Calculated properties

When monoclinic Nb₈GaC₄ (No. 12) is calculated with r²SCAN, the bulk elastic modulus is 207 GPa.
When tetragonal ScTi₄N₄ (No. 87) is calculated with r²SCAN, the bulk elastic modulus is 226 GPa.
When cubic PdGa (No. 198) is calculated with r²SCAN, the bulk elastic modulus is 148 GPa.
We ran r²SCAN on NdPdBi (F-43m) and found that its bulk elastic modulus is 81 GPa.
When LaPdHg (P-62m) is calculated with r²SCAN, the bulk elastic modulus is 82 GPa.
When hexagonal YRu₃B₂ (No. 191) is calculated with PBEsol, the bulk elastic modulus is 242 GPa.
We ran r²SCAN on olivine-type LiInSiO₄ and found that its bulk elastic modulus is 112 GPa.
We ran r²SCAN on α-CoSO₄ and found that its bulk elastic modulus is 82 GPa.
When monoclinic SrSiN₂ (No. 14) is calculated with r²SCAN, the bulk elastic modulus is 110 GPa.
When Na2Si2S5 (Cmcm) is calculated with r²SCAN+rVV10, the bulk elastic modulus is 24 GPa.
When pyrite-type MgSe2 (Pa-3) is calculated with r²SCAN+rVV10, the bulk elastic modulus is 57 GPa.
We ran r²SCAN on cubic Ni₂Zn₃Si (No. 227) and found that its bulk elastic modulus is 153 GPa.